compound & case & functional & remark & result \\
\hline
α-cristobalite SiO2(101) with 4.9 single silanols per nm² & reaction O-AlEt2* + H2O → O-AlEt(OH)* + C2H6 (co-reactant's ligand exchange; following O-H* + AlEt3 → O-AlEt2* + C2H6; the grafted Al is bonded to one O and one OH of the surface), 1.63 nm² cell & transition-state theory on HSE06-D3(BJ)//r²SCAN+rVV10 & r2SCAN+rVV10 missed its lab check on barriers & log10 of the number of barrier crossings per second per free site from the gas at 1 Torr, 200 °C 4.3; log10 of the number of barrier crossings per second per free site from the gas at 1 Torr, 300 °C 3.7; log10 of the number of barrier crossings per second per free site from the gas at 1 Torr, 400 °C 3.4; log10[k(100 °C)/s⁻¹], starting from the adsorbed state 3.2; log10[k(200 °C)/s⁻¹], starting from the adsorbed state 5.1; log10[k(300 °C)/s⁻¹], starting from the adsorbed state 6.3 \\
Si(110), with one H on each top Si atom & etch step (*Si)(*SiH)SiCl2 + HCl(g) → (*SiH)SiCl3 + *SiH (HCl breaking the Si-Si back bond; once the site has reacted with 1 HCl), 1.25 nm² cell & transition-state theory on r²SCAN+rVV10 & this method missed its lab check on barriers & decadic logarithm of the barrier-crossing frequency per vacant site in s⁻¹ from the gas at 1 Torr and 25 °C -20.8; decadic logarithm of the barrier-crossing frequency per vacant site in s⁻¹ from the gas at 1 Torr and 250 °C -10.6; decadic logarithm of the barrier-crossing frequency per vacant site in s⁻¹ from the gas at 1 Torr and 600 °C -5.1; log base 10 of the per-second reaction rate constant of the adsorbed species at 25 °C -15.5; log base 10 of the per-second reaction rate constant of the adsorbed species at 250 °C -3.8 \\